First-principles data

According to HSE06, a (010)-oriented Ca$_{5}$Ga$_{2}$Sb$_{6}$ surface (space group Pbam, orthorhombic) (outermost layer a half layer of Ca, subsurface Ca and Sb, from the bulk band edges) has an ionization energy of 3.16 eV. According to HSE06, a (110)-oriented Lu$_{3}$Al$_{5}$O$_{12}$ surface (space group Ia$\bar{3}$d, cubic) (outermost layer a half layer of Al, subsurface O, from the bulk band edges) has an ionization energy of 8.24 eV. At the r²SCAN level, a (001)-oriented Gd$_{5}$Y$_{11}$O$_{24}$ surface (space group P1, triclinic) (outermost layer GdO$_{3}$, subsurface Gd$_{2}$YO$_{3}$, from the bulk band edges) shows an ionization energy of 4.82 eV. According to r2SCAN+rVV10, a (10$\bar{1}$4)-oriented CsTbS$_{2}$ surface (space group R$\bar{3}$m, rhombohedral) (outermost layer S, subsurface CsTb, from the bulk band edges) (remark: 4f levels left out) has an ionization energy of 4.67 eV.